DFT results

## O vacancy near the o-Hf0.5Zr0.5O2(100)/a-SiO2 interface, layer: amorphous SiO2, distance from interface 1: 3.0 Å, bonded atoms: 2 Si
DFT-r2SCAN results
remark: one site in one model; shallow levels aren't counted
favored charge state at EF = EV of orthorhombic Hf0.5Zr0.5O2: 2 e
q_stable at EF = E_CBM of orthorhombic Hf0.5Zr0.5O2: 0.00 e